crystal, symmetry, case, functional, result
tetragonal Ta2MnAu9, "P4/mmm, no. 123", -, PBEsol, computed Eg 0.00 eV
MnP-type tungsten monophosphide, -, "In replacing W, substituted fraction x = 1/16", r²SCAN, "near-Fermi-level density of states (DOS, window half-width ≈ 0.4 eV) 0.445 states/eV per atom"
rhombohedral Cs3Li3As2, "R-3m, no. 166", -, r²SCAN, a-axis lattice constant 6.537 Å; cell parameter along the c axis 22.15 Å
1T-tantalum disulphide, "P-3m1, no. 164", -, vdW-DF3-opt1, "near-Fermi-level density of states (DOS, window half-width ≈ 0.4 eV) 0.447 states/eV per atom"